Relaxed structures from a DFT study of P on Ge's site in Ge4SeS3 (P-1)

They can include metastable forms and reference structures, such as a clean host or a free molecule. Learned potentials proposed many of the starting structures, and made any amorphous part.

A periodic cell (Ge71PS54Se18, charge +1), relaxed in r2SCAN+rVV10:
144
Lattice="6.8548 8.5378 -10.6638 6.9353 8.5062 10.6651 10.3842 -8.4173 -10.6642" pbc="T T T"
Ge 14.631 1.114 -17.387
Ge 14.263 -0.908 -14.627
Ge 16.492 1.866 -14.619
Ge 13.092 4.747 -14.617
Ge 18.847 4.776 -14.624
Se 13.233 2.219 -14.417
S 16.632 -0.54 -14.333
S 15.461 5.098 -14.329
S 21.223 5.136 -14.333
S 11.471 -3.421 -12.262
S 13.756 -0.595 -12.266
S 10.316 2.228 -12.265
S 16.084 2.258 -12.255
S 12.589 5.055 -12.258
S 18.364 5.087 -12.257
Ge 11.37 -0.994 -11.995
Ge 10.202 4.65 -11.981
Ge 15.973 4.683 -11.968
Ge 13.707 1.826 -11.926
Ge 12.531 7.472 -11.916
Ge 18.296 7.502 -11.926
Ge 9.25 -1.661 -9.54
Ge 10.496 -7.395 -9.409
Ge 15.114 -1.641 -9.436
Ge 11.653 1.114 -9.366
Ge 17.412 1.178 -9.37
Ge 8.125 3.973 -9.433
Ge 13.912 3.994 -9.428
Ge 19.673 4.031 -9.433
Ge 10.473 6.782 -9.362
Ge 16.248 6.822 -9.367
Ge 22.011 6.814 -9.372
Ge 12.88 -4.51 -9.341
S 10.393 -4.893 -9.088
S 12.732 -2.111 -9.093
S 9.253 0.707 -9.073
S 15.023 0.767 -9.082
S 11.534 3.532 -9.078
S 17.298 3.598 -9.085
S 8.078 6.39 -9.069
S 13.856 6.414 -9.082
S 19.624 6.451 -9.083
S 10.367 9.206 -9.076
S 16.159 9.249 -9.076
S 21.926 9.248 -9.09
S 7.719 -4.937 -7.099
P 9.821 -4.533 -7.034
Se 9.792 -2.21 -7.005
S 6.358 0.709 -7.018
S 12.154 0.658 -7.005
S 5.206 6.348 -7.005
S 10.991 6.357 -7.007
S 16.766 6.41 -7.009
Se 15.556 -2.039 -6.938
Se 8.618 3.56 -6.938
Se 14.384 3.6 -6.939
Se 20.154 3.647 -6.94
Se 7.443 9.242 -6.928
Se 13.227 9.256 -6.937
Se 19.042 9.318 -6.938
Ge 6.485 -1.683 -6.714
Ge 12.366 -1.743 -6.723
Ge 8.726 1.045 -6.71
Ge 14.535 1.068 -6.71
Ge 5.341 3.939 -6.712
Ge 11.131 3.953 -6.714
Ge 16.895 4.002 -6.716
Ge 7.58 6.704 -6.701
Ge 13.367 6.723 -6.715
Ge 19.141 6.767 -6.711
Ge 9.96 9.611 -6.713
Ge 15.736 9.651 -6.713
Ge 14.235 -1 -3.958
Ge 5.056 1.853 -3.968
Ge 10.815 1.882 -3.969
Ge 16.603 1.92 -3.972
Ge 7.285 4.614 -3.961
Ge 13.044 4.648 -3.966
Ge 18.832 4.678 -3.966
Ge 9.646 7.54 -3.965
Ge 15.416 7.581 -3.972
Ge 11.878 10.307 -3.959
Ge 17.657 10.338 -3.969
Ge 14.245 13.225 -3.965
Ge 8.457 -1.043 -3.946
Se 10.964 -0.648 -3.755
Se 15.555 5.048 -3.766
Se 5.203 -0.675 -3.748
S 7.428 2.211 -3.67
S 13.191 2.247 -3.678
S 18.975 2.276 -3.679
Se 4.017 4.982 -3.736
Se 9.791 5.011 -3.737
S 12.019 7.901 -3.672
S 17.79 7.933 -3.681
Se 8.618 10.664 -3.734
Se 14.387 10.697 -3.737
S 16.62 13.58 -3.675
S 2.285 -0.659 -1.598
S 8.054 -0.63 -1.587
S 13.822 -0.588 -1.597
S 4.561 2.168 -1.599
S 10.334 2.194 -1.599
S 16.101 2.245 -1.603
S 6.87 5.024 -1.592
S 12.641 5.061 -1.587
S 9.151 7.85 -1.596
S 14.919 7.889 -1.596
S 11.473 10.713 -1.592
S 13.751 13.543 -1.594
Ge 2.174 1.764 -1.327
Ge 7.944 1.792 -1.309
Ge 13.712 1.83 -1.33
Ge 4.5 4.581 -1.256
Ge 10.26 4.609 -1.254
Ge 16.029 4.66 -1.304
Ge 6.764 7.452 -1.311
Ge 12.523 7.493 -1.314
Ge 14.874 10.31 -1.256
Ge 11.357 13.136 -1.312
Ge 13.702 15.953 -1.256
Ge 9.096 10.271 -1.249
Ge 13.925 4.044 1.129
Ge 5.888 1.112 1.242
Ge 11.677 1.146 1.236
Ge 10.45 6.816 1.219
Ge 8.201 3.947 1.29
Ge 12.78 9.638 1.277
S 13.826 6.429 1.549
S 5.812 3.531 1.592
S 11.607 3.575 1.588
S 8.079 6.366 1.581
S 10.398 9.228 1.576
S 12.684 12.057 1.58
S 2.945 3.483 3.668
S 8.734 3.52 3.655
Se 10.926 6.428 3.718
S 7.542 9.173 3.658
Ge 5.325 3.85 3.963
Ge 11.089 3.907 3.964
Ge 7.685 6.775 3.954
Ge 9.913 9.538 3.952
Ge 9.629 7.445 6.699
Se 6.357 7.811 6.928

A periodic cell (Ge71PS54Se18, charge -1), relaxed in r2SCAN+rVV10:
144
Lattice="6.8548 8.5378 -10.6638 6.9353 8.5062 10.6651 10.3842 -8.4173 -10.6642" pbc="T T T"
Ge 14.499 1.382 -17.313
Ge 13.102 4.734 -14.65
Ge 14.241 -0.889 -14.612
Ge 16.461 1.9 -14.623
Ge 18.847 4.793 -14.55
Se 14.398 -3.425 -14.391
Se 13.225 2.21 -14.367
Se 18.988 2.272 -14.394
S 16.61 -0.514 -14.327
S 15.467 5.098 -14.302
S 21.211 5.15 -14.296
S 10.313 2.23 -12.255
S 12.595 5.065 -12.269
S 11.482 -3.42 -12.233
S 13.761 -0.6 -12.232
S 16.072 2.271 -12.23
S 18.351 5.114 -12.203
Ge 10.213 4.654 -11.964
Ge 11.376 -0.994 -11.945
Ge 13.705 1.817 -11.86
Ge 15.952 4.693 -11.941
Ge 12.523 7.475 -11.905
Ge 18.294 7.545 -11.887
Ge 12.986 -4.576 -9.454
Ge 9.267 -1.67 -9.409
Ge 15.111 -1.664 -9.354
Ge 8.142 3.975 -9.41
Ge 13.906 4.006 -9.422
Ge 19.682 4.045 -9.41
Ge 10.491 6.729 -9.361
Ge 16.233 6.821 -9.364
Ge 10.472 -7.29 -9.309
Ge 17.378 1.159 -9.335
Ge 22.009 6.912 -9.323
Ge 11.688 1.112 -9.238
S 9.242 0.725 -9.065
S 11.534 3.576 -9.115
S 17.305 3.589 -9.065
S 8.087 6.386 -9.056
S 13.846 6.426 -9.082
S 19.625 6.467 -9.052
S 10.389 9.143 -9.118
S 16.108 9.239 -9.092
S 12.757 -2.224 -9.05
S 14.991 0.745 -9.029
S 21.903 9.344 -9.017
S 10.594 -4.799 -8.926
S 7.348 -4.861 -6.961
S 6.374 0.715 -6.989
S 12.092 0.818 -6.952
S 11.004 6.337 -7.009
S 5.216 6.369 -6.983
S 16.754 6.411 -7.003
P 10.588 -4.186 -6.861
Se 9.67 -2.054 -6.875
Se 8.647 3.566 -6.926
Se 14.387 3.633 -6.934
Se 7.487 9.259 -6.883
Se 13.216 9.26 -6.939
Se 18.942 9.298 -6.93
Ge 10.056 9.498 -6.752
Ge 12.214 -2.356 -6.672
Ge 6.523 -1.717 -6.723
Ge 8.753 1.053 -6.713
Ge 14.395 1.079 -6.656
Ge 11.183 3.898 -6.745
Ge 5.36 3.958 -6.715
Ge 16.883 4.007 -6.709
Ge 7.588 6.726 -6.69
Ge 13.356 6.724 -6.709
Ge 19.12 6.79 -6.689
Ge 15.735 9.661 -6.719
Ge 14.206 -0.976 -3.952
Ge 5.054 1.863 -3.961
Ge 10.837 1.881 -3.984
Ge 7.288 4.633 -3.96
Ge 13.048 4.658 -3.961
Ge 9.643 7.551 -3.956
Ge 15.421 7.586 -3.959
Ge 17.656 10.329 -3.953
Ge 8.467 -1.039 -3.939
Ge 16.587 1.933 -3.945
Ge 18.826 4.687 -3.935
Ge 11.872 10.326 -3.937
Ge 14.241 13.237 -3.948
Se 5.187 -0.662 -3.727
Se 10.976 -0.64 -3.714
Se 16.722 -0.591 -3.715
S 7.424 2.23 -3.656
S 18.967 2.281 -3.662
Se 9.793 5.025 -3.734
Se 15.561 5.056 -3.742
S 12.012 7.922 -3.65
Se 14.378 10.709 -3.716
S 16.611 13.578 -3.657
S 13.202 2.259 -3.643
S 17.791 7.925 -3.649
S 2.275 -0.649 -1.59
S 8.043 -0.615 -1.576
S 13.816 -0.562 -1.568
S 4.566 2.182 -1.595
S 10.333 2.212 -1.607
S 16.108 2.268 -1.566
S 6.878 5.05 -1.597
S 12.655 5.074 -1.597
S 9.139 7.877 -1.591
S 14.93 7.893 -1.586
S 11.459 10.732 -1.576
S 13.746 13.569 -1.575
Ge 2.178 1.776 -1.308
Ge 7.952 1.81 -1.299
Ge 13.716 1.857 -1.267
Ge 16.026 4.682 -1.259
Ge 6.749 7.474 -1.308
Ge 12.539 7.487 -1.291
Ge 11.361 13.158 -1.281
Ge 4.511 4.597 -1.248
Ge 10.277 4.63 -1.245
Ge 9.079 10.29 -1.243
Ge 14.881 10.309 -1.228
Ge 13.689 15.984 -1.232
Ge 5.921 1.076 1.232
Ge 11.626 1.163 1.242
Ge 8.281 3.922 1.301
Ge 10.481 6.797 1.263
Ge 12.803 9.622 1.332
Ge 13.966 3.944 1.412
S 5.897 3.506 1.541
S 11.531 3.577 1.539
S 8.113 6.345 1.589
S 13.828 6.418 1.57
S 10.412 9.216 1.599
S 12.702 12.061 1.589
S 3.209 3.33 3.579
S 8.76 3.506 3.652
Se 10.956 6.382 3.736
S 7.552 9.164 3.673
Se 9.785 12.059 3.738
Se 5.215 6.325 3.769
Ge 5.52 3.777 3.918
Ge 11.183 3.84 3.926
Ge 7.709 6.755 3.959
Ge 9.924 9.525 3.966
Ge 9.618 7.443 6.711

A periodic cell (Ge71PS54Se18, atomic moments summing to 0.5 μB), relaxed in r2SCAN+rVV10:
144
Lattice="6.8548 8.5378 -10.6638 6.9353 8.5062 10.6651 10.3842 -8.4173 -10.6642" pbc="T T T"
Ge 14.495 1.344 -17.34
Ge 14.269 -0.895 -14.636
Ge 16.487 1.881 -14.629
Ge 13.101 4.747 -14.639
Ge 18.869 4.782 -14.631
Se 13.233 2.22 -14.391
S 16.638 -0.526 -14.337
S 15.472 5.101 -14.33
S 21.244 5.144 -14.326
S 13.782 -0.596 -12.26
S 10.323 2.232 -12.251
S 12.607 5.055 -12.262
S 18.377 5.091 -12.258
S 11.491 -3.421 -12.245
S 16.093 2.263 -12.248
Ge 11.398 -0.998 -11.969
Ge 10.22 4.658 -11.97
Ge 15.985 4.69 -11.975
Ge 13.725 1.821 -11.904
Ge 12.547 7.472 -11.913
Ge 18.32 7.507 -11.916
Ge 9.27 -1.683 -9.518
Ge 10.478 -7.342 -9.362
Ge 12.973 -4.521 -9.351
Ge 15.164 -1.646 -9.42
Ge 11.663 1.114 -9.363
Ge 17.443 1.171 -9.362
Ge 8.131 3.984 -9.431
Ge 13.922 3.99 -9.426
Ge 19.698 4.041 -9.422
Ge 10.475 6.781 -9.366
Ge 16.242 6.811 -9.366
Ge 22.015 6.896 -9.34
S 12.797 -2.116 -9.091
S 9.27 0.701 -9.063
S 15.056 0.763 -9.072
S 11.548 3.534 -9.082
S 17.325 3.591 -9.082
S 8.085 6.398 -9.062
S 13.855 6.406 -9.076
S 19.632 6.46 -9.073
S 10.372 9.201 -9.086
S 16.116 9.23 -9.09
S 10.515 -4.851 -9.001
S 21.906 9.328 -9.046
S 7.308 -4.863 -6.976
Se 9.871 -2.192 -6.989
S 6.384 0.715 -7.013
S 12.192 0.679 -7.011
S 5.213 6.362 -6.993
S 10.997 6.351 -7.01
S 16.764 6.395 -7.008
P 10.204 -4.463 -6.939
Se 8.631 3.564 -6.941
Se 14.402 3.593 -6.938
Se 7.462 9.255 -6.906
Se 13.211 9.251 -6.939
Se 18.953 9.283 -6.944
Ge 6.557 -1.705 -6.737
Ge 12.387 -1.72 -6.724
Ge 8.743 1.052 -6.704
Ge 14.565 1.069 -6.703
Ge 11.141 3.949 -6.715
Ge 5.362 3.954 -6.717
Ge 16.912 3.995 -6.716
Ge 7.582 6.722 -6.693
Ge 13.366 6.724 -6.708
Ge 19.135 6.77 -6.706
Ge 9.992 9.594 -6.716
Ge 15.724 9.659 -6.719
Ge 5.068 1.863 -3.965
Ge 10.843 1.885 -3.966
Ge 16.613 1.927 -3.953
Ge 7.294 4.63 -3.962
Ge 13.059 4.654 -3.962
Ge 9.661 7.544 -3.969
Ge 15.439 7.581 -3.965
Ge 11.887 10.319 -3.952
Ge 17.662 10.334 -3.956
Ge 14.261 13.237 -3.959
Ge 8.472 -1.036 -3.947
Ge 14.251 -0.991 -3.946
Ge 18.84 4.681 -3.946
Se 15.572 5.053 -3.753
Se 5.213 -0.664 -3.735
Se 10.983 -0.643 -3.743
S 7.439 2.225 -3.667
S 13.21 2.254 -3.657
S 18.987 2.276 -3.662
Se 4.025 4.991 -3.732
Se 9.803 5.015 -3.745
S 12.032 7.915 -3.666
S 17.809 7.927 -3.66
Se 8.624 10.673 -3.739
Se 14.396 10.709 -3.727
S 16.633 13.581 -3.66
S 2.299 -0.649 -1.587
S 8.066 -0.625 -1.584
S 13.842 -0.585 -1.583
S 4.579 2.176 -1.596
S 10.343 2.205 -1.604
S 16.115 2.249 -1.582
S 6.889 5.036 -1.594
S 12.663 5.066 -1.597
S 9.167 7.864 -1.603
S 14.936 7.886 -1.591
S 11.484 10.725 -1.586
S 13.761 13.546 -1.585
Ge 2.191 1.774 -1.308
Ge 7.96 1.8 -1.308
Ge 13.724 1.838 -1.289
Ge 4.52 4.593 -1.253
Ge 10.286 4.625 -1.255
Ge 16.039 4.665 -1.28
Ge 6.781 7.461 -1.319
Ge 12.54 7.484 -1.307
Ge 9.107 10.283 -1.255
Ge 11.368 13.149 -1.304
Ge 14.885 10.305 -1.248
Ge 13.714 15.961 -1.243
Ge 5.899 1.103 1.235
Ge 11.627 1.145 1.226
Ge 10.507 6.789 1.248
Ge 8.252 3.915 1.308
Ge 12.809 9.635 1.297
Ge 13.938 3.945 1.368
S 11.524 3.566 1.525
S 5.844 3.523 1.573
S 8.139 6.348 1.582
S 13.86 6.413 1.556
S 10.43 9.212 1.586
S 12.696 12.066 1.576
S 3.054 3.464 3.661
S 8.736 3.51 3.652
Se 5.233 6.355 3.731
Se 11.002 6.381 3.73
S 7.581 9.168 3.659
Se 9.792 12.056 3.729
Ge 5.419 3.82 3.948
Ge 11.176 3.837 3.913
Ge 7.738 6.762 3.946
Ge 9.952 9.529 3.955
Ge 9.643 7.446 6.709
Se 6.373 7.821 6.941

A periodic cell (Ge31PS24Se8, charge +1), relaxed in HSE06 with forces of up to 0.15 eV/Å left:
64
Lattice="2.3529 -11.3034 -0.0003 -11.5463 -0.0593 -0.0006 -3.515 2.8268 -10.6645" pbc="T T T"
Ge -4.603 -4.514 -9.523
Ge -2.35 -1.699 -9.527
Ge -1.086 -7.453 -9.39
Ge -6.833 -7.426 -9.396
Ge -8.036 -1.752 -9.434
Ge -5.726 1.03 -9.376
Ge -10.244 -4.631 -9.329
Ge -11.46 0.988 -9.335
S -3.438 -7.853 -9.07
S -12.724 -5.01 -9.052
S -10.401 -2.238 -9.071
S -4.696 -2.134 -9.086
S -8.109 0.659 -9.061
S -9.196 -7.897 -9.045
S -6.922 -4.998 -9.046
S -13.867 0.615 -9.037
S -3.836 -4.97 -7.108
S -9.76 -5.047 -6.994
P -1.738 -4.571 -7.007
Se -1.781 -2.259 -7.001
S -10.938 0.565 -6.991
S -5.199 0.675 -7.01
Se -6.306 -7.775 -6.913
Se -0.571 -7.771 -6.91
Se -7.572 -2.122 -6.932
Ge -9.59 -7.456 -6.694
Ge -3.772 -7.457 -6.71
Ge -7.405 -4.643 -6.676
Ge -10.741 -1.839 -6.707
Ge -5.07 -1.717 -6.687
Ge -8.557 0.976 -6.684
Ge -2.828 1.008 -6.679
Ge -9.9 -9.553 -3.957
Ge -4.133 -9.515 -3.955
Ge -7.681 -6.786 -3.946
Ge -1.92 -6.748 -3.936
Ge -11.09 -3.88 -3.942
Ge -5.312 -3.85 -3.924
Ge -8.855 -1.135 -3.946
Ge -3.096 -1.11 -3.917
S -7.532 -9.186 -3.654
S -1.762 -9.146 -3.654
Se -10.952 -6.416 -3.747
Se -5.173 -6.377 -3.727
Se -12.127 -0.777 -3.728
Se -6.347 -0.736 -3.735
S -8.717 -3.536 -3.646
S -2.944 -3.502 -3.622
S -4.612 -9.184 -1.599
S 1.158 -9.147 -1.596
S -8.087 -6.355 -1.588
S -2.313 -6.317 -1.565
S -5.801 -3.527 -1.573
S -0.015 -3.495 -1.567
S -9.24 -0.703 -1.592
S -3.479 -0.659 -1.568
Ge -6.999 -9.587 -1.315
Ge -1.232 -9.545 -1.318
Ge -10.456 -6.791 -1.296
Ge -4.684 -6.774 -1.254
Ge -8.189 -3.935 -1.307
Ge -2.417 -3.889 -1.286
Ge -11.605 -1.135 -1.258
Ge -5.854 -1.105 -1.244

A periodic cell (Ge31PS24Se8, net moment 1 μB), relaxed in HSE06:
64
Lattice="2.3529 -11.3034 -0.0003 -11.5463 -0.0593 -0.0006 -3.515 2.8268 -10.6645" pbc="T T T"
Ge -2.353 -1.737 -9.528
Ge -6.896 -7.45 -9.432
Ge -1.139 -7.403 -9.365
Ge -7.975 -1.796 -9.402
Ge -11.495 0.971 -9.355
Ge -10.157 -4.686 -9.316
Ge -4.585 -4.62 -9.311
Ge -5.73 1.089 -9.343
S -9.257 -7.92 -9.077
S -3.495 -7.784 -9.051
S -7 -5.026 -9.129
S -10.331 -2.277 -9.078
S -4.682 -2.155 -9.098
S -8.102 0.622 -9.068
S -12.64 -4.982 -8.99
S -13.889 0.586 -9.041
S -9.697 -5.085 -7.002
S -4.265 -4.906 -7
Se -1.71 -2.245 -6.998
S -10.948 0.55 -7.021
S -5.216 0.681 -7.005
Se -6.41 -7.827 -6.942
Se -0.599 -7.758 -6.906
P -1.388 -4.506 -6.935
Se -7.496 -2.193 -6.921
Ge -9.611 -7.472 -6.714
Ge -3.929 -7.237 -6.691
Ge -7.266 -4.742 -6.738
Ge -10.741 -1.844 -6.728
Ge -5.013 -1.732 -6.725
Ge -8.579 0.96 -6.711
Ge -2.86 1.028 -6.689
Ge -9.93 -9.548 -3.952
Ge -4.155 -9.51 -3.972
Ge -7.704 -6.788 -3.962
Ge -1.955 -6.73 -3.96
Ge -11.089 -3.883 -3.963
Ge -5.313 -3.863 -3.976
Ge -8.863 -1.141 -3.956
Ge -3.11 -1.103 -3.931
Se -10.972 -6.413 -3.772
S -7.562 -9.188 -3.655
S -1.793 -9.131 -3.656
Se -5.191 -6.391 -3.744
Se -12.143 -0.771 -3.728
Se -6.359 -0.735 -3.736
S -8.724 -3.536 -3.649
S -2.952 -3.492 -3.638
S -4.635 -9.179 -1.609
S 1.128 -9.126 -1.593
S -8.099 -6.361 -1.602
S -2.321 -6.31 -1.588
S -5.804 -3.532 -1.61
S -0.031 -3.488 -1.582
S -9.26 -0.703 -1.598
S -3.502 -0.648 -1.579
Ge -7.018 -9.586 -1.311
Ge -1.265 -9.528 -1.303
Ge -10.482 -6.767 -1.309
Ge -4.684 -6.763 -1.256
Ge -8.182 -3.945 -1.313
Ge -2.431 -3.893 -1.293
Ge -11.625 -1.132 -1.253
Ge -5.865 -1.117 -1.253

A periodic cell (Ge31PS24Se8, charge -1), relaxed in HSE06:
64
Lattice="2.3529 -11.3034 -0.0003 -11.5463 -0.0593 -0.0006 -3.515 2.8268 -10.6645" pbc="T T T"
Ge -6.864 -7.447 -9.453
Ge -10.089 -4.76 -9.392
Ge -8.023 -1.798 -9.358
Ge -2.349 -1.727 -9.413
Ge -1.116 -7.36 -9.315
Ge -4.504 -4.606 -9.291
Ge -11.453 0.947 -9.274
Ge -5.766 1.088 -9.316
S -9.238 -7.917 -9.159
S -6.915 -5.02 -9.172
S -3.483 -7.769 -9.055
S -10.365 -2.381 -9.074
S -4.704 -2.143 -9.085
S -13.9 0.609 -9.062
S -8.151 0.623 -9.049
S -12.499 -4.937 -8.923
S -9.539 -5.218 -7.088
Se -6.405 -7.796 -6.965
S -4.194 -4.904 -7.009
S -11.037 0.661 -6.993
S -5.226 0.682 -6.999
Se -0.552 -7.77 -6.898
P -12.48 -4.286 -6.875
Se -7.542 -2.218 -6.91
Se -1.907 -2.131 -6.896
Ge -9.499 -7.605 -6.788
Ge -7.161 -4.778 -6.779
Ge -3.915 -7.205 -6.705
Ge -10.896 -2.403 -6.72
Ge -5.063 -1.738 -6.715
Ge -8.736 0.96 -6.7
Ge -2.849 1.019 -6.721
Ge -9.928 -9.549 -3.981
Ge -4.165 -9.502 -3.991
Ge -7.703 -6.782 -3.988
Ge -1.957 -6.721 -3.991
Ge -5.335 -3.849 -3.981
Ge -8.926 -1.12 -3.985
Ge -11.135 -3.878 -3.906
Ge -3.131 -1.086 -3.938
Se -10.978 -6.401 -3.779
Se -5.193 -6.378 -3.757
S -7.561 -9.18 -3.669
S -1.798 -9.122 -3.658
Se -12.159 -0.768 -3.711
Se -6.404 -0.728 -3.742
S -8.777 -3.522 -3.647
S -2.982 -3.473 -3.626
S -4.638 -9.172 -1.622
S 1.133 -9.12 -1.611
S -8.099 -6.353 -1.632
S -2.321 -6.294 -1.612
S -5.843 -3.515 -1.616
S -0.065 -3.463 -1.553
S -9.291 -0.692 -1.61
S -3.534 -0.631 -1.582
Ge -7.025 -9.58 -1.313
Ge -1.262 -9.511 -1.304
Ge -10.479 -6.762 -1.314
Ge -4.678 -6.758 -1.263
Ge -8.215 -3.935 -1.309
Ge -2.464 -3.886 -1.28
Ge -5.904 -1.099 -1.253
Ge -11.654 -1.095 -1.232

A periodic cell (Ge31PS24Se8, charge +1), relaxed in DD-RSH-CAM:
64
Lattice="2.3529 -11.3034 -0.0003 -11.5463 -0.0593 -0.0006 -3.515 2.8268 -10.6645" pbc="T T T"
Ge -4.6 -4.517 -9.53
Ge -2.35 -1.701 -9.533
Ge -1.088 -7.454 -9.4
Ge -6.835 -7.427 -9.404
Ge -8.039 -1.753 -9.443
Ge -5.724 1.028 -9.381
Ge -10.243 -4.634 -9.334
Ge -11.458 0.986 -9.339
S -3.44 -7.853 -9.073
S -12.724 -5.011 -9.059
S -6.923 -4.997 -9.051
S -10.404 -2.238 -9.074
S -4.698 -2.135 -9.089
S -8.11 0.66 -9.066
S -9.199 -7.897 -9.048
S -13.867 0.616 -9.041
S -3.836 -4.972 -7.107
S -9.761 -5.048 -6.992
P -1.74 -4.569 -7.014
Se -1.782 -2.256 -6.997
S -10.938 0.565 -6.99
S -5.199 0.674 -7.009
Se -6.307 -7.771 -6.912
Se -0.572 -7.766 -6.91
Se -7.575 -2.12 -6.933
Ge -9.587 -7.458 -6.69
Ge -3.768 -7.458 -6.705
Ge -7.404 -4.645 -6.673
Ge -10.739 -1.841 -6.703
Ge -5.067 -1.719 -6.681
Ge -8.556 0.975 -6.682
Ge -2.827 1.009 -6.677
Ge -9.902 -9.552 -3.961
Ge -4.136 -9.514 -3.958
Ge -7.684 -6.785 -3.951
Ge -8.858 -1.133 -3.951
Ge -1.923 -6.747 -3.939
Ge -11.092 -3.878 -3.943
Ge -5.314 -3.849 -3.927
Ge -3.099 -1.108 -3.921
S -7.532 -9.186 -3.655
S -1.763 -9.146 -3.656
Se -10.95 -6.418 -3.746
Se -5.172 -6.379 -3.727
Se -12.126 -0.78 -3.728
Se -6.344 -0.738 -3.735
S -8.718 -3.535 -3.647
S -2.944 -3.502 -3.623
S -4.61 -9.185 -1.594
S 1.16 -9.149 -1.591
S -8.084 -6.355 -1.585
S -2.31 -6.317 -1.561
S -5.8 -3.528 -1.568
S -0.014 -3.496 -1.561
S -9.236 -0.703 -1.589
S -3.476 -0.659 -1.565
Ge -7.001 -9.585 -1.31
Ge -1.234 -9.544 -1.312
Ge -10.453 -6.791 -1.288
Ge -8.191 -3.933 -1.301
Ge -2.419 -3.887 -1.28
Ge -4.682 -6.773 -1.245
Ge -11.603 -1.135 -1.249
Ge -5.853 -1.105 -1.235

A periodic cell (Ge31PS24Se8, net moment 1 μB), relaxed in DD-RSH-CAM:
64
Lattice="2.3529 -11.3034 -0.0003 -11.5463 -0.0593 -0.0006 -3.515 2.8268 -10.6645" pbc="T T T"
Ge -2.355 -1.737 -9.538
Ge -6.897 -7.45 -9.443
Ge -1.14 -7.403 -9.375
Ge -7.978 -1.797 -9.411
Ge -11.494 0.97 -9.36
Ge -10.156 -4.688 -9.319
Ge -4.583 -4.619 -9.318
Ge -5.73 1.088 -9.349
S -9.259 -7.92 -9.08
S -3.497 -7.783 -9.053
S -6.999 -5.024 -9.133
S -10.335 -2.277 -9.082
S -4.686 -2.155 -9.102
S -8.104 0.622 -9.073
S -12.641 -4.98 -8.995
S -13.89 0.588 -9.045
S -9.695 -5.085 -6.999
S -4.26 -4.902 -6.999
Se -1.715 -2.247 -6.998
S -10.948 0.548 -7.02
S -5.217 0.681 -7.004
Se -6.41 -7.825 -6.944
Se -0.6 -7.754 -6.908
P -1.391 -4.508 -6.94
Se -7.499 -2.192 -6.921
Ge -9.608 -7.473 -6.709
Ge -3.925 -7.237 -6.686
Ge -7.261 -4.743 -6.734
Ge -10.741 -1.848 -6.724
Ge -5.01 -1.733 -6.722
Ge -8.578 0.957 -6.708
Ge -2.859 1.028 -6.687
Ge -9.931 -9.547 -3.955
Ge -4.156 -9.509 -3.975
Ge -7.706 -6.787 -3.967
Ge -1.958 -6.729 -3.962
Ge -11.092 -3.882 -3.967
Ge -5.315 -3.862 -3.979
Ge -8.865 -1.14 -3.96
Ge -3.113 -1.101 -3.934
Se -10.97 -6.417 -3.773
S -7.563 -9.189 -3.656
S -1.793 -9.13 -3.658
Se -5.188 -6.393 -3.744
Se -12.141 -0.774 -3.727
Se -6.357 -0.737 -3.735
S -8.726 -3.536 -3.65
S -2.952 -3.492 -3.638
S -4.633 -9.181 -1.605
S 1.13 -9.127 -1.587
S -8.096 -6.361 -1.599
S -2.318 -6.309 -1.583
S -5.804 -3.533 -1.605
S -0.03 -3.489 -1.576
S -9.257 -0.702 -1.594
S -3.499 -0.646 -1.575
Ge -7.019 -9.584 -1.305
Ge -1.266 -9.525 -1.296
Ge -10.48 -6.766 -1.302
Ge -8.184 -3.944 -1.307
Ge -2.432 -3.891 -1.286
Ge -4.682 -6.763 -1.246
Ge -11.622 -1.131 -1.242
Ge -5.864 -1.116 -1.242

A periodic cell (Ge31PS24Se8, charge -1), relaxed in DD-RSH-CAM:
64
Lattice="2.3529 -11.3034 -0.0003 -11.5463 -0.0593 -0.0006 -3.515 2.8268 -10.6645" pbc="T T T"
Ge -6.865 -7.447 -9.465
Ge -10.089 -4.76 -9.395
Ge -8.024 -1.798 -9.366
Ge -2.348 -1.73 -9.421
Ge -1.117 -7.361 -9.325
Ge -4.504 -4.605 -9.297
Ge -11.454 0.946 -9.28
Ge -5.767 1.087 -9.321
S -9.24 -7.917 -9.161
S -6.916 -5.019 -9.176
S -3.486 -7.768 -9.058
S -10.367 -2.377 -9.08
S -4.707 -2.143 -9.088
S -13.901 0.609 -9.067
S -8.154 0.624 -9.053
S -12.501 -4.936 -8.927
S -9.539 -5.217 -7.084
Se -6.406 -7.796 -6.967
S -4.193 -4.9 -7.009
S -11.041 0.655 -6.992
S -5.226 0.681 -6.998
Se -0.553 -7.768 -6.899
P -12.48 -4.289 -6.877
Se -7.544 -2.218 -6.909
Se -1.907 -2.132 -6.893
Ge -9.495 -7.607 -6.783
Ge -7.156 -4.781 -6.775
Ge -3.911 -7.204 -6.701
Ge -10.889 -2.394 -6.719
Ge -5.059 -1.739 -6.71
Ge -8.736 0.956 -6.696
Ge -2.847 1.017 -6.72
Ge -9.929 -9.548 -3.985
Ge -4.166 -9.501 -3.994
Ge -7.705 -6.781 -3.992
Ge -1.96 -6.72 -3.995
Ge -5.338 -3.848 -3.984
Ge -8.931 -1.117 -3.988
Ge -11.138 -3.878 -3.909
Ge -3.134 -1.085 -3.941
Se -10.975 -6.405 -3.782
Se -5.19 -6.382 -3.758
S -7.56 -9.18 -3.67
S -1.798 -9.122 -3.659
Se -12.156 -0.772 -3.709
Se -6.403 -0.73 -3.742
S -8.781 -3.521 -3.65
S -2.984 -3.473 -3.626
S -4.636 -9.174 -1.618
S 1.136 -9.121 -1.606
S -8.096 -6.353 -1.629
S -2.317 -6.293 -1.608
S -5.844 -3.516 -1.611
S -9.289 -0.691 -1.605
S -3.532 -0.63 -1.578
S -0.063 -3.463 -1.548
Ge -7.026 -9.578 -1.307
Ge -1.262 -9.508 -1.298
Ge -10.477 -6.761 -1.308
Ge -4.676 -6.759 -1.254
Ge -8.218 -3.934 -1.305
Ge -2.465 -3.884 -1.274
Ge -11.652 -1.094 -1.221
Ge -5.903 -1.099 -1.243
